Crystal	Case	Theory	Remark	Result
I-substituted H/4H-SiC(000-1) (one H atop each outermost C, 12.2 H per nm² replaced)	removal of one surface atom as CI4(g), 0.98 nm² slab cell	rev-vdW-DF2//r2SCAN+rVV10	not checked against measurements; a rebuilt layer, which a real surface needn't reach; an upper bound; on the hexagonally stacked one of this polytype's two terraces	energy cost of removal at the easiest site found, with any ligands abstracted from the surface 5.93 eV
reaction in water in which H2O2, acting with HCl, oxidizes the Si–Ge bond of SiH(GeH3)(OH)-GeH3 (a molecular model of SiGe)	3 extra explicit H2O, preassociated etchant at 1 mol/L, multistep oxidation	ωB97M-V/C-PCM//B3LYP-D4	this method missed its lab check; ωB97M-V's barriers for Ge and SiGe are far above those from measured etch rates	ΔG‡(25 °C, largest rise from reactants or any earlier minimum) 92.5 kJ mol⁻¹; lg(k/s⁻¹) per bond from Eyring theory at 25 °C and c(preassociated etchant) = 1 mol/L -3.4